{"formula": "V-doped β-Ga₂O₃ (C2/m, 4.17% of Ga sites substituted, 1.6×10²¹ cm⁻³)", "case": "neutral impurity under periodic boundary conditions, site surrounded by 6 O, site-symmetry group m (C_s), cell held at the undoped r2SCAN lattice, without spin-orbit coupling", "xc": "LAK on r²SCAN geometries", "remark": "not checked against measurements", "mean energy of the lowest minority-spin V d level in the conduction band (above the valence band edge) [eV]": 4.93, "bottom of the lowest minority-spin V d level in the conduction band (above the valence band edge) [eV]": 4.75, "top of the lowest minority-spin V d level in the conduction band (above the valence band edge) [eV]": 5.15, "filling of the lowest minority-spin V d level in the conduction band [%]": 0.0, "share on V of the lowest minority-spin V d level in the conduction band [%]": 81}